{"formula": "rhombohedral Sr2AuN", "sg": "R-3m, #166", "case": "(11-20) surface, film thickness 7.6 Å", "xc": "r2SCAN", "average nearest-neighbor distance ⟨dNN⟩ [Å]": 2.602, "film thickness (nucleus to nucleus) [Å]": 6.070, "shortest interatomic distance d_min [Å]": 2.387}
{"formula": "tetragonal BaZn2GeSi", "sg": "I4mm, #107", "case": "neutral Ge vacancy, periodic cell with 25 atoms", "xc": "rev-vdW-DF2", "D(E) averaged from about 0.4 eV below to about 0.4 eV above EF [states/eV per atom]": 0.268}
{"formula": "triclinic MgCu2P2O8", "sg": "P1, #1", "case": "neutral antisite P on the Cu sublattice (site 2 of 2), pure-element reservoirs, 26-atom supercell", "xc": "PBEsol", "defect formation enthalpy ΔHf [eV]": -0.07}
{"formula": "monoclinic Nb2WMo6", "sg": "C2/m, #12", "case": "(110) surface, film thickness 8.4 Å", "xc": "WC", "D(E) averaged from about 0.2 eV below to about 0.2 eV above EF [states/eV per atom]": 0.910}
{"formula": "orthorhombic La2InBi5", "sg": "Cmmm, #65", "case": "substitutional Sn impurity at the In site, 1 of 4 replaced", "xc": "HSE06", "D(E) averaged from about 0.4 eV below to about 0.4 eV above EF [states/eV per atom]": 0.476}
{"formula": "CoNi", "sg": "Pnma", "case": "(001) surface, 9.9 Å film", "xc": "HSE03", "highest spin moment of any atom [μ_B]": 2.295}
{"formula": "tetragonal Cs2KMoBr4Cl2", "sg": "I4/mmm, #139", "xc": "LDA", "highest spin moment of any atom [μ_B]": 2.344}
{"formula": "MgCdSe2", "sg": "Cm", "case": "(010) surface, 10.6 Å film", "xc": "PBEsol", "IP [eV]": 5.98}